| Crystal | Space group | System | Theory | Remark | Result | experiment |
|---|---|---|---|---|---|---|
| Hf1 O8 Ti2 Zr1 | #44 | - | PBE0 | - | calculated band gap 4.60 eV | - |
| Ru | Fm-3m | (111) surface, 8.7 Å film | RPBE | doubtful: it includes the strain energy of another functional's geometry | surface energy γ 2.25 J m⁻² | - |
| In1 O7 Sc1 Si2 | #5 | - | DFT (PBE) | - | density 4.078 g/cm^3; mean nearest-neighbor separation 1.729 Å; lattice parameter a 6.649 Å; length of lattice vector b 8.672 Å; lattice constant c 4.751 Å; angle between the a and c axes of the conventional cell 102.9 deg | - |
| L12 Pt3Mn | #221 | (111) surface, film thickness 9.1 Å | DFT-LDA | doubtful | net spin moment 1.07 μB/atom | - |
| rock-salt sodium fluoride | - | Ag_Na center, site fraction 1/16 | PBE0 | - | calculated max. energy gap near EF 6.078 eV; calculated energy gap between occupied and unoccupied states 6.078 eV | undoped NaF (NaCl structure, Fm-3m): band gap = 11.6 eV |
| Ge5 S1 Se2 Te2 | #8 | (010) surface, film thickness 4.0 Å | DFT (PBEsol) | - | surface energy γ 0.26 J m⁻² | - |
| Bi3 Sb1 Se1 Te5 | #8 | - | PET-MAD-S 1.6 (machine-learned potential) | - | lowest zone-center optical phonon frequency (negative if imaginary) 35.92 cm-1 | - |
| rock-salt YBi | Fm-3m | (001) surface, 9.5 Å film | revPBE | - | near-Fermi-level density of states (DOS, window half-width ≈ 0.2 eV) 0.141 states/eV per atom | - |
| Al1 Ga1 N2 | #156 | Pb_Ga center, site fraction 1/9 | DFT (PBEsol) | - | net spin magnetic moment per cell 0.924 Bohr magnetons; max. atomic spin moment ms 0.164 Bohr magnetons | - |
| Au4PbGe | I-4m2 | - | DFT (PBE) | - | volume 21.3 Å³ per atom | - |
| Co1 Cu1 Ni2 | #25 | (110) surface, film thickness 6.0 Å | DFT (PBEsol) | - | calculated band gap 0.00 eV | - |
| K4Mg3NiF12 | Im-3m | - | DFT (PBEsol) | - | max. atomic spin moment ms 1.707 Bohr magnetons; alloy formation enthalpy from the Pm-3m parent compounds KNiF3 and KMgF3 -4.474 meV per atom | - |